{"compound": "Hg2CdSeS2", "space_group": "Cmc2_1, No. 36", "system": "holes in the valence band", "method": "r²SCAN with spin–orbit coupling", "remark": "The undoped crystal's own electrons and holes change the coefficient by 10 μV/K or more up to 10¹⁹ per cm³ at 600 K and up to 10²⁰ at 900 K, and the second set's often at heavier doping and lower temperature too. Those values, of which some even have their sign reversed, hang on the gap, and on giving electrons and holes the same relaxation time. r2SCAN usually makes a gap too narrow. HSE06 gives these bands a gap of 0.79 eV", "Seebeck coefficient at 900 K and a carrier concentration of 1e+18 cm⁻³ [μV K⁻¹]": -128, "Seebeck coefficient at 900 K and a carrier concentration of 1e+19 cm⁻³ [μV K⁻¹]": 66, "Seebeck coefficient at 900 K and a carrier concentration of 1e+20 cm⁻³ [μV K⁻¹]": 307, "Seebeck coefficient at 900 K and a carrier concentration of 1e+21 cm⁻³ [μV K⁻¹]": 142}
{"compound": "Ba2SrB6O12", "space_group": "R-3c, No. 167", "system": "holes in the valence band", "method": "r²SCAN with spin–orbit coupling", "Seebeck coefficient at 900 K and a carrier concentration of 1e+18 cm⁻³ [μV K⁻¹]": 776, "Seebeck coefficient at 900 K and a carrier concentration of 1e+19 cm⁻³ [μV K⁻¹]": 578, "Seebeck coefficient at 900 K and a carrier concentration of 1e+20 cm⁻³ [μV K⁻¹]": 379, "Seebeck coefficient at 900 K and a carrier concentration of 1e+21 cm⁻³ [μV K⁻¹]": 176}
{"compound": "Y2Ru3Ge5", "space_group": "Ibam, No. 72", "system": "conduction-band electrons", "method": "HSE06 with spin–orbit coupling", "Seebeck coefficient at 900 K and a carrier concentration of 1e+18 cm⁻³ [μV K⁻¹]": 13, "Seebeck coefficient at 900 K and a carrier concentration of 1e+19 cm⁻³ [μV K⁻¹]": 12, "Seebeck coefficient at 900 K and a carrier concentration of 1e+20 cm⁻³ [μV K⁻¹]": 9, "Seebeck coefficient at 900 K and a carrier concentration of 1e+21 cm⁻³ [μV K⁻¹]": -12}
{"compound": "Al(OH)2Br·2H2O", "space_group": "C2/c, No. 15", "system": "conduction-band electrons", "method": "r²SCAN with spin–orbit coupling", "Seebeck coefficient at 900 K and a carrier concentration of 1e+18 cm⁻³ [μV K⁻¹]": -532, "Seebeck coefficient at 900 K and a carrier concentration of 1e+19 cm⁻³ [μV K⁻¹]": -335, "Seebeck coefficient at 900 K and a carrier concentration of 1e+20 cm⁻³ [μV K⁻¹]": -154}
{"compound": "Cs2KRhF6", "space_group": "Fm-3m, No. 225", "system": "holes in the valence band", "method": "r²SCAN with spin–orbit coupling", "remark": "The holes are so heavy that they may hop rather than move in bands, which the calculation assumes", "Seebeck coefficient at 900 K and a carrier concentration of 1e+18 cm⁻³ [μV K⁻¹]": 882, "Seebeck coefficient at 900 K and a carrier concentration of 1e+19 cm⁻³ [μV K⁻¹]": 684, "Seebeck coefficient at 900 K and a carrier concentration of 1e+20 cm⁻³ [μV K⁻¹]": 485, "Seebeck coefficient at 900 K and a carrier concentration of 1e+21 cm⁻³ [μV K⁻¹]": 288}
{"compound": "BaSr3Bi4O12", "space_group": "P1, No. 1", "system": "conduction-band electrons", "method": "r²SCAN with spin–orbit coupling", "remark": "The undoped crystal's own electrons and holes change the coefficient by 10 μV/K or more up to 10¹⁸ per cm³ at 600 K and up to 10¹⁹ at 900 K, and the second set's often at heavier doping and lower temperature too. Those values hang on the gap, and on giving electrons and holes the same relaxation time. r2SCAN usually makes a gap too narrow. HSE06 gives these bands a gap of 0.96 eV", "Seebeck coefficient at 900 K and a carrier concentration of 1e+18 cm⁻³ [μV K⁻¹]": -174, "Seebeck coefficient at 900 K and a carrier concentration of 1e+19 cm⁻³ [μV K⁻¹]": -302, "Seebeck coefficient at 900 K and a carrier concentration of 1e+20 cm⁻³ [μV K⁻¹]": -209, "Seebeck coefficient at 900 K and a carrier concentration of 1e+21 cm⁻³ [μV K⁻¹]": -92}
{"compound": "CaHfO3", "space_group": "R-3", "system": "electrons", "method": "r²SCAN with spin–orbit coupling", "Seebeck coefficient at 900 K and a carrier concentration of 1e+18 cm⁻³ [μV K⁻¹]": -826, "Seebeck coefficient at 900 K and a carrier concentration of 1e+19 cm⁻³ [μV K⁻¹]": -628, "Seebeck coefficient at 900 K and a carrier concentration of 1e+20 cm⁻³ [μV K⁻¹]": -432, "Seebeck coefficient at 900 K and a carrier concentration of 1e+21 cm⁻³ [μV K⁻¹]": -248}
{"compound": "neodymium oxybromide", "space_group": "P4/nmm, No. 129", "system": "conduction-band electrons", "method": "r²SCAN with spin–orbit coupling", "Seebeck coefficient at 900 K and a carrier concentration of 1e+18 cm⁻³ [μV K⁻¹]": -812, "Seebeck coefficient at 900 K and a carrier concentration of 1e+19 cm⁻³ [μV K⁻¹]": -613, "Seebeck coefficient at 900 K and a carrier concentration of 1e+20 cm⁻³ [μV K⁻¹]": -415, "Seebeck coefficient at 900 K and a carrier concentration of 1e+21 cm⁻³ [μV K⁻¹]": -222}
{"compound": "GeSi7O16", "space_group": "P3_121, No. 152", "system": "conduction-band electrons", "method": "r²SCAN with spin–orbit coupling", "Seebeck coefficient at 900 K and a carrier concentration of 1e+18 cm⁻³ [μV K⁻¹]": -562, "Seebeck coefficient at 900 K and a carrier concentration of 1e+19 cm⁻³ [μV K⁻¹]": -365, "Seebeck coefficient at 900 K and a carrier concentration of 1e+20 cm⁻³ [μV K⁻¹]": -180}
{"compound": "TiGeTe6", "space_group": "C2/m, No. 12", "system": "holes in the valence band", "method": "r²SCAN with spin–orbit coupling", "remark": "The undoped crystal's own electrons and holes change the coefficient by 10 μV/K or more up to 10¹⁹ per cm³ at 600 K and up to 10²⁰ at 900 K, and the second set's often at heavier doping and lower temperature too. Those values, of which some even have their sign reversed, hang on the gap, and on giving electrons and holes the same relaxation time. r2SCAN usually makes a gap too narrow. HSE06 gives these bands a gap of 0.48 eV", "Seebeck coefficient at 900 K and a carrier concentration of 1e+18 cm⁻³ [μV K⁻¹]": -6, "Seebeck coefficient at 900 K and a carrier concentration of 1e+19 cm⁻³ [μV K⁻¹]": 43, "Seebeck coefficient at 900 K and a carrier concentration of 1e+20 cm⁻³ [μV K⁻¹]": 198, "Seebeck coefficient at 900 K and a carrier concentration of 1e+21 cm⁻³ [μV K⁻¹]": 65}
{"compound": "zinc cyanamide", "space_group": "R-3m, No. 166", "system": "conduction-band electrons", "method": "HSE06 with spin–orbit coupling", "Seebeck coefficient at 900 K and a carrier concentration of 1e+18 cm⁻³ [μV K⁻¹]": -679, "Seebeck coefficient at 900 K and a carrier concentration of 1e+19 cm⁻³ [μV K⁻¹]": -481, "Seebeck coefficient at 900 K and a carrier concentration of 1e+20 cm⁻³ [μV K⁻¹]": -286, "Seebeck coefficient at 900 K and a carrier concentration of 1e+21 cm⁻³ [μV K⁻¹]": -115}
{"compound": "AgVOF4", "space_group": "P2_1/c, No. 14", "system": "conduction-band electrons", "method": "HSE06 with spin–orbit coupling", "remark": "The electrons are so heavy that they may hop rather than move in bands, which the calculation assumes", "Seebeck coefficient at 900 K and a carrier concentration of 1e+18 cm⁻³ [μV K⁻¹]": -865, "Seebeck coefficient at 900 K and a carrier concentration of 1e+19 cm⁻³ [μV K⁻¹]": -667, "Seebeck coefficient at 900 K and a carrier concentration of 1e+20 cm⁻³ [μV K⁻¹]": -468, "Seebeck coefficient at 900 K and a carrier concentration of 1e+21 cm⁻³ [μV K⁻¹]": -266}